Simulation summary

- double perovskite WMgLaNaO₆ (C2/m, no. 12): r2SCAN meta-GGA % change in a per 1% change in cell volume 0.36, percent change in lattice parameter b per 1% change in volume 0.25, percentage lattice strain Δc/c at 1% volume dilatation 0.39
- Mg₅SrSb₄ (P3̄m1, no. 164): r2SCAN+rVV10 % change in a per 1% change in cell volume 0.31, percentage lattice strain Δc/c at 1% volume dilatation 0.37
- ScNdGe (I4/mmm, no. 139): r2SCAN meta-GGA % change in a per 1% change in cell volume 0.35, percentage lattice strain Δc/c at 1% volume dilatation 0.30
- Cu₃CsO₂ (P3̄m1, no. 164): r2SCAN meta-GGA % change in a per 1% change in cell volume 0.21, percentage lattice strain Δc/c at 1% volume dilatation 0.58